DFT results

Within GGA-PBEsol, Ti2Pt2GeSi [Pmn2_1] (remark: doubtful: the average over energy may be far from the value at the Fermi level itself, and can even change the other way) is found to have an electronic DOS in a window of about ±0.4 eV centered on the Fermi energy of 0.445 states/eV per atom.
Within r2SCAN meta-GGA, Co3Ni2Si10 [C2/m] ([001] axis strained uniaxially by -2%) is found to have an electronic DOS in a window of about ±0.4 eV centered on the Fermi energy of 0.194 states/eV per atom, a total energy per atom referenced to zero strain of 5.095 meV/atom and a tension-positive uniaxial stress of -6.416 GPa.